Computed values

compound; space group; method; remark; highest optical phonon frequency at Γ [1/cm]
BaSm2NiO5; Immm; r2SCAN+U; without LO-TO splitting; 727
trigonal NaInNpBr6; P-31c; r2SCAN+rVV10; "has imaginary modes; without LO-TO splitting"; 202
monoclinic MnMoF5; C2/c; r2SCAN+U; without LO-TO splitting; 604
trigonal MgIrF6; P312; r²SCAN; without LO-TO splitting; 636